Computed values

formula & case & functional & remark & result \\
\hline
wurtzite-type Zn₀.₆₇Mg₀.₃₃O(0001) capacitor with Ir-terminated IrAl(001) electrodes at zero bias & 8-cation-layer monodomain film, minority cations ordered in zigzag chains, sharp interfaces, CsCl-structure IrAl electrodes strained to the film lattice & r2SCAN+rVV10 & not checked against measurements; the electrode is strained by up to 6.2%; a band edge is near the Fermi level in r2SCAN+rVV10, so carriers may spill into the film & P_⊥(mid-film)/P_⊥(bulk) 102 % \\
gas-phase dissociation SbH2(NHtBu) → SbH2 + NHtBu & - & ωB97M-V//ωB97X-D3(BJ) & not checked against measurements & bond dissociation energy D_0 2.32 eV \\
C-type O₃Y₂ & substitutional copper on the yttrium site (CuY), charge -1, spin 1/2, on the Y site with 6 O at a mean 2.28 Å, about C1 symmetry, nucleus: O with 1 Cu at 2.13 Å and 3 Y at 2.24 to 2.34 Å, 2.13 Å from the atom with the most spin & r2SCAN on HSE06 geometries & - & electric quadrupole interaction constant eQV_zz/h of O-17 -2.97 MHz; net spin within the atom's Voronoi cell 0.103 electrons \\
bulk AlAs (F-43m) in which 1.56% of the arsenic sites are occupied by carbon (impurity density 3.4×10²⁰ cm⁻³) & without spin-orbit coupling, periodic arrangement of neutral dopant atoms, undoped bulk r2SCAN cell dimensions & LAK on r2SCAN geometries & the same calculation in HSE06 missed its lab check & calculated change in E_g on adding as many holes to the undoped host in jellium 0.011 eV; hole effective mass from the plasma frequency (undoped host in jellium, same p) 0.554 m₀; bare plasma energy of the undoped host with the same number of holes in jellium 0.922 eV \\